Calculated properties

[r2SCAN+rVV10 on rescaled rev-vdW-DF2 geometries] S_Ru defect 1.3 Å beneath the Al-terminated (100) surface of RuAl (remark: the same calculation in rev-vdW-DF2 missed its lab check on pure metals; metastable, as the impurity lies over 1 eV lower away from the site): S-for-Ru substitutional energy with μ(S) = E(H2S, gas) − E(H2, gas) and μ(Ru) = E(solid Ru) per atom = 2.15 eV, segregation energy ΔE_seg referenced to a like site 4.3 Å beneath the surface (negative values favour this site) = 0.48 eV
[PBEsol on r2SCAN geometries] Ta-site Sb in amorphous Ta36Si14N50, averaged over sites (remark: not checked against measurements; a learned potential made the glass; the glass settled further at some sites; only 1 site gave a value): substitution energy relative to bulk Sb and bulk Ta = 3.57 eV
[r2SCAN+rVV10 on rescaled rev-vdW-DF2 geometries] Ni occupying a single Ru vacancy in CsCl-type RuSi, 2.2 Å below the mixed Ru–Si termination of the (110) surface (remark: the same calculation in rev-vdW-DF2 missed its lab check on pure metals): Ni-for-Ru replacement energy (reference states: ferromagnetic solid for Ni, elemental solid for Ru) = 0.85 eV, segregation energy ΔE_seg referenced to a like site 4.2 Å beneath the surface (negative values favour this site) = -0.43 eV
[rev-vdW-DF2] Hf_Si in CoSi(100) (Co/Si-terminated, site depth 3.0 Å) (remark: this method missed its lab check on pure metals; the clean slab may be magnetic): E_f(Hf_Si) with respect to solid Hf and Si = 0.87 eV
[BEEF-vdW on rescaled rev-vdW-DF2 geometries] single Ni dopant replacing a host atom 4.2 Å under the Ru(0001) surface (remark: the same calculation in rev-vdW-DF2 missed its lab check on pure metals): Ni-for-Ru replacement energy (reference states: ferromagnetic solid for Ni, elemental solid for Ru) = 0.32 eV
[rev-vdW-DF2] NiAl(110) slab with one Sb atom substituted at the Al site 2.1 Å below its Al/Ni-terminated surface (remark: this method missed its lab check on pure metals): E_subst for Sb replacing Al, with μ(Sb) = E(SbH3, gas) − (3/2)E(H2, gas) and μ(Al) = E(solid Al) per atom = 0.42 eV, segregation energy ΔE_seg referenced to a like site 4.2 Å beneath the surface (negative values favour this site) = -0.21 eV
[BEEF-vdW on rescaled rev-vdW-DF2 geometries] one As atom filling a single Ti vacancy 1.0 Å beneath the Si-terminated (111) facet of TiSi2 (C54), lattice constants ordered a < b < c, arsenic displaced from the site upon relaxation (remark: the same calculation in rev-vdW-DF2 missed its lab check on pure metals; the clean surface is partly reconstructed): E_subst for As replacing Ti, with μ(As) = E(AsH3, gas) − (3/2)E(H2, gas) and μ(Ti) = E(solid Ti) per atom = 1.29 eV, segregation energy ΔE_seg referenced to a like site 4.7 Å beneath the surface (negative values favour this site) = -2.41 eV
[BEEF-vdW on rescaled rev-vdW-DF2 geometries] Ta in place of one Pd atom 2.3 Å below the Pd(111) surface (remark: the same calculation in rev-vdW-DF2 missed its lab check on pure metals): E_f(Ta_Pd) with respect to solid Ta and Pd = -3.18 eV, segregation energy ΔE_seg referenced to a like site 4.5 Å beneath the surface (negative values favour this site) = -0.25 eV
[rev-vdW-DF2] one C atom filling a single Si vacancy in the uppermost plane of the Ni/Si-terminated NiSi (111) facet, cell edges b₀ < a₀ < c₀, C sits off the site in the optimized structure (remark: this method missed its lab check on pure metals): substitution energy E_subst with CH4 gas minus 2 H2 as the C source and solid Si as the Si sink = 3.43 eV, segregation energy ΔE_seg referenced to a like site 4.9 Å beneath the surface (negative values favour this site) = -0.78 eV
[r2SCAN+rVV10 on rescaled rev-vdW-DF2 geometries] substitutional F atom in the top layer of Rh(111), F moves off-site on relaxation (remark: the same calculation in rev-vdW-DF2 missed its lab check on pure metals; the slab may have a lower magnetic state): F-for-Rh substitutional energy with μ(F) = E(HF, gas) − ½E(H2, gas) and μ(Rh) = E(solid Rh) per atom = 1.04 eV, segregation energy ΔE_seg referenced to a like site 4.3 Å beneath the surface (negative values favour this site) = -2.74 eV
[DFT-r2SCAN] W-site Rh in amorphous W50Si20N30, averaged over sites (remark: not checked against measurements; a learned potential made the glass): substitution energy relative to bulk Rh and bulk W = 0.15 eV
[rev-vdW-DF2] stepped Mo(321) with one Mo atom at a depth of 2.3 Å replaced by As (remark: this method missed its lab check on pure metals): E_subst for As replacing Mo, with μ(As) = E(AsH3, gas) − (3/2)E(H2, gas) and μ(Mo) = E(solid Mo) per atom = -0.24 eV, segregation energy ΔE_seg referenced to a like site 4.0 Å beneath the surface (negative values favour this site) = 0.12 eV
[BEEF-vdW on rescaled rev-vdW-DF2 geometries] H_Mo in MoSi2(112) (tetragonal, Si-terminated, site depth 3.1 Å), H sits at the side of the vacancy, whose formation is included (remark: the same calculation in rev-vdW-DF2 missed its lab check on pure metals): substitution energy (H taken from gaseous ½ H2, Mo returned to solid Mo) = 3.67 eV, segregation energy ΔE_seg referenced to a like site 5.0 Å beneath the surface (negative values favour this site) = -0.56 eV
[DFT-r2SCAN] Ti-site Al in amorphous TiN, averaged over sites (remark: not checked against measurements; a learned potential made the glass): substitution energy relative to bulk Al and bulk Ti = 1.39 eV
[r2SCAN+rVV10 on rescaled rev-vdW-DF2 geometries] N in place of one Ir atom 2.3 Å below the Al/Ir-terminated IrAl(110) surface, N relaxes off the site (remark: the same calculation in rev-vdW-DF2 missed its lab check on pure metals): E_subst for N replacing Ir, with μ(N) = E(NH3, gas) − (3/2)E(H2, gas) and μ(Ir) = E(solid Ir) per atom = 3.73 eV, segregation energy ΔE_seg referenced to a like site 4.4 Å beneath the surface (negative values favour this site) = -0.42 eV
[r2SCAN+rVV10 on rescaled rev-vdW-DF2 geometries] substitutional In on the Rh site 0.5 Å below the Si-terminated (011) surface of MnP-type RhSi, cell edges b₀ < a₀ < c₀, In sits off the site in the optimized structure (remark: the same calculation in rev-vdW-DF2 missed its lab check on pure metals): E_subst for In replacing Rh, with μ(In) = E(InH3, gas) − (3/2)E(H2, gas) and μ(Rh) = E(solid Rh) per atom = -0.59 eV
[RPBE on rescaled rev-vdW-DF2 geometries] substitutional H atom in the top layer of Cu(111), H sits at the side of the vacancy, whose formation is included (remark: the same calculation in rev-vdW-DF2 missed its lab check on pure metals; metastable, as the impurity lies lower away from the site): substitution energy (H taken from gaseous ½ H2, Cu returned to solid Cu) = 1.07 eV, segregation energy ΔE_seg referenced to a like site 4.1 Å beneath the surface (negative values favour this site) = -0.22 eV
[DFT-r2SCAN] W-site K in amorphous W2N, averaged over sites (remark: not checked against measurements; a learned potential made the glass; the glass settled further at some sites): substitution energy relative to bulk K and bulk W = 5.18 eV
[rev-vdW-DF2] Sb_Zr defect 4.6 Å beneath the Si-terminated (021) surface of ZrSi2, axes c < a < b (remark: this method missed its lab check on pure metals; metastable, as a structure with a displaced host atom lies lower): E_subst for Sb replacing Zr, with μ(Sb) = E(SbH3, gas) − (3/2)E(H2, gas) and μ(Zr) = E(solid Zr) per atom = 3.38 eV
[RPBE on rescaled rev-vdW-DF2 geometries] Al-terminated Al3Ti(110) surface with one Al atom at 5.4 Å depth replaced by Br (remark: the same calculation in rev-vdW-DF2 missed its lab check on pure metals): Br-for-Al substitutional energy with μ(Br) = E(HBr, gas) − ½E(H2, gas) and μ(Al) = E(solid Al) per atom = 2.61 eV
[RPBE on r2SCAN geometries] Ta-site P in amorphous Ta36Si14N50, averaged over sites (remark: not checked against measurements; a learned potential made the glass; only 1 site gave a value): substitution energy relative to bulk P and bulk Ta = 1.98 eV
[rev-vdW-DF2] Nb in place of one Al atom 2.5 Å below the Al/Sc-terminated Al3Sc(111) surface (remark: this method missed its lab check on pure metals): E_f(Nb_Al) with respect to solid Nb and Al = 1.05 eV, segregation energy ΔE_seg referenced to a like site 4.9 Å beneath the surface (negative values favour this site) = -0.13 eV
[r2SCAN+rVV10 on rescaled rev-vdW-DF2 geometries] stepped Ir(211) with one Ir atom at a depth of 2.2 Å replaced by Cl, Cl moves off-site on relaxation (remark: the same calculation in rev-vdW-DF2 missed its lab check on pure metals; metastable, as the impurity lies over 1 eV lower away from the site): Cl-for-Ir substitutional energy with μ(Cl) = E(HCl, gas) − ½E(H2, gas) and μ(Ir) = E(solid Ir) per atom = 4.52 eV, segregation energy ΔE_seg referenced to a like site 4.6 Å beneath the surface (negative values favour this site) = -0.64 eV
[RPBE on r2SCAN geometries] Ru-site Mo in amorphous Ru50Ta50, averaged over sites (remark: not checked against measurements; a learned potential made the glass; only 2 sites gave a value): substitution energy relative to bulk Mo and bulk Ru = 0.63 eV
[BEEF-vdW on rescaled rev-vdW-DF2 geometries] Cu in place of one Al atom 4.7 Å below the Al(111) surface (remark: the same calculation in rev-vdW-DF2 missed its lab check on pure metals): E_f(Cu_Al) with respect to solid Cu and Al = -0.10 eV
[r2SCAN+rVV10 on rescaled rev-vdW-DF2 geometries] CoSi2(110) slab with one C atom substituted at the Co site 1.9 Å below its Co/Si-terminated surface (remark: the same calculation in rev-vdW-DF2 missed its lab check on pure metals): substitution energy with C referenced to gas-phase CH4 minus 2 H2 and Co to ferromagnetic bulk Co = 3.84 eV, segregation energy ΔE_seg referenced to a like site 3.8 Å beneath the surface (negative values favour this site) = -0.43 eV
[RPBE on rescaled rev-vdW-DF2 geometries] single Pt dopant replacing a host atom 4.6 Å under the W(100) surface (remark: the same calculation in rev-vdW-DF2 missed its lab check on pure metals): E_f(Pt_W) with respect to solid Pt and W = 0.78 eV
[PBEsol on r2SCAN geometries] Ti-site Cu in amorphous Ti47N33O20, averaged over sites (remark: not checked against measurements; a learned potential made the glass): substitution energy relative to bulk Cu and bulk Ti = 3.61 eV
[BEEF-vdW on rescaled rev-vdW-DF2 geometries] Sb in place of one Al atom 5.3 Å below the Al-terminated Al3Ta(110) surface (remark: the same calculation in rev-vdW-DF2 missed its lab check on pure metals): E_subst for Sb replacing Al, with μ(Sb) = E(SbH3, gas) − (3/2)E(H2, gas) and μ(Al) = E(solid Al) per atom = 0.21 eV
[rev-vdW-DF2] single B dopant replacing a host atom 4.6 Å under the Pt(111) surface, B moves off-site on relaxation (remark: this method missed its lab check on pure metals): E_subst for B replacing Pt, with μ(B) = E(BH3, gas) − (3/2)E(H2, gas) and μ(Pt) = E(solid Pt) per atom = -0.90 eV
[RPBE on r2SCAN geometries] Nb on Ta's site in amorphous Ta2N, mean over sites (remark: not checked against measurements; a learned potential made the glass): substitution energy relative to bulk Nb and bulk Ta = -0.10 eV
[RPBE on r2SCAN geometries] Ti-site Li in amorphous TiN, averaged over sites (remark: not checked against measurements; a learned potential made the glass): substitution energy relative to bulk Li and bulk Ti = 1.03 eV